Simulation summary

crystal, space group, case, functional, remark, result
beta-tin tetraborate, -, "substitutional gallium impurity at the boron site (site 1 of 2), 1 in 16", SevenNet-0 (machine-learned potential), -, substitutional energy 2.37 eV
MnCuNaSe2, Cm, "neutral selenium-on-copper antisite, 30-atom cell", PBEsol, -, calculated ε(lowest unoccupied) − ε(highest occupied) 0.041 eV
Cu4Zn4Al, I4/mmm, -, PET-MAD-S 1.6 (machine-learned potential), -, "C44 57.26 GPa; Poisson's ratio (Voigt–Reuss–Hill average) 0.340; v_L (polycrystal) 4.611 km s⁻¹; speed of sound (shear waves, polycrystal) 2.269 km s⁻¹; elastic-constant Debye temperature T_D 324.4 K"
In4AuAg3Nb4, Imm2, -, PET-OMat-S (machine-learned potential), -, atomic volume 19.3 Å3/atom
V2Al3, P4132, "(001) surface, 8.3 Å film", PBEsol, -, average DOS within approximately ±0.2 eV of the Fermi level 0.923 states/eV per atom
Mo3WTaN5, P3m1, "substitutional niobium impurity at the tungsten site, 1 in 4", PBEsol, -, average DOS within approximately ±0.4 eV of the Fermi level 0.474 states/eV per atom
AlAu2, Pnma, "(100) surface plane, 10.2 Å film", PBEsol, -, average nearest-neighbor distance ⟨d_NN⟩ 2.565 Å; film thickness t from the outermost nuclear positions 8.503 Å; shortest interatomic distance d_min 2.499 Å
Zr10Si7, P-31m, "neutral interstitial carbon, 34-atom cell, Si-rich", LDA, doubtful: it includes the strain energy of another functional's geometry, E_form -0.96 eV
chromium disulfide, R3m, "sheet, 3 layers", LDA, -, cleaving energy 0.19 J m-2
Hf3ZrS8, R-3m, -, N12-SX, -, calculated minimum direct band gap 1.901 eV
Lu2Si2O7, C2/m, "Re substituting for Si, 1 in 6", MACE-MPA-0 (machine-learned potential), -, substitutional energy 6.86 eV
SnNb4Se8, F-43m, "(001) surface plane, 10.5 Å film", PBEsol, -, work function Φ 4.72 eV
V2Ir3Zn, P4/mmm, "(101) surface, 10.7 Å film", r²SCAN, -, surface energy σ 2.63 J m-2
BiYO4, C2/c, "(010) surface plane, 5.5 Å film", PBEsol, -, ionization energy 6.92 eV
IrLaCa2Sr, P4/mmm, -, HSE06, -, average DOS within approximately ±0.4 eV of the Fermi level 0.604 states/eV per atom
In2Ag4Au5, Pbam, "neutral gold vacancy (next to 8 Ag and 4 Au), 44-atom cell, from the pure elements", PET-MAD-S 1.6 (machine-learned potential), -, E_form 0.70 eV